Crystal & Space group & Case & Theory & Result \\
\hline
CsBr$_{2}$F & P4/mmm & +3% biaxial strain in the (001) plane, other dimensions held & PBEsol & energy relative to the unstrained cell 5.035 meV/atom; mean in-plane stress, positive in tension 0.789 GPa \\
TaWCo6 & P-6m2 & - & r2SCAN & elastic constant C33 553.4 GPa; elastic constant C44 130.6 GPa; Poisson's ratio (Hill average) 0.282; longitudinal speed of sound in a polycrystal 6.135 km/s; transverse speed of sound in a polycrystal 3.378 km/s; elastic Debye temperature 497.8 K \\
GaAlO3 & R3m & +0.5% biaxial strain in the (0001) plane & rev-vdW-DF2 & volume 10 Å³ per atom \\
ScInN2 & R-3m & - & PBEsol & hole mass (harmonic mean over directions) 0.402 m_e; shear modulus (Hill average) 110.2 GPa; Young's modulus (Hill average) 278.5 GPa; elastic constant C11 384.6 GPa; elastic constant C12 114.1 GPa \\
hcp hafnium & - & - & PBEsol & resistivity times mean free path, ρλ (in the basal plane) 15.02 10⁻¹⁶ Ω m²; resistivity times mean free path, ρλ (along c) 11.29 10⁻¹⁶ Ω m² \\
Ag$_{2}$CuTi & P3m1 & - & PET-OMat-S (machine-learned potential) & shear modulus (Hill average) 23.92 GPa; Young's modulus (Hill average) 66.43 GPa; elastic constant C11 130.5 GPa; elastic constant C12 97.20 GPa; elastic constant C13 68.01 GPa; elastic constant C33 169.0 GPa \\
B1 lithium chloride & - & +2.4% biaxial strain in the (001) plane & LDA & mean electron mass 0.46 electron masses \\
calcite-type zinc carbonate & - & - & PET-OMAD-S (machine-learned potential) & shear modulus (Hill average) 58.07 GPa; Young's modulus (Hill average) 151.1 GPa; elastic constant C11 257.5 GPa; elastic constant C12 106.8 GPa; elastic constant C13 72.72 GPa; elastic constant C33 163.0 GPa \\
ZrScN2 & P4/mmm & - & PET-OMAD-S (machine-learned potential) & bulk modulus 227 GPa \\
Ga$_{2}$AlP$_{2}$As & I$\bar{4}$m2 & - & PET-OMat-S (machine-learned potential) & volume 22 Å³ per atom \\
half-Heusler LiMgP & - & - & PBEsol & lowest optical phonon at the zone centre (negative if imaginary) 307.2 cm⁻¹; mean lattice thermal conductivity at 300 K 11.04 W/(m K); mean lattice thermal conductivity at 300 K with a single isotope of each element 11.40 W/(m K) \\
TaNbMo & I4mm & - & PBEsol & density 12.25 g/cm³; mean distance to the nearest neighbour 2.754 Å; lattice constant a 3.205 Å; lattice constant c 9.757 Å; mean distance from the Nb site to its 14 nearest neighbours 2.980 Å \\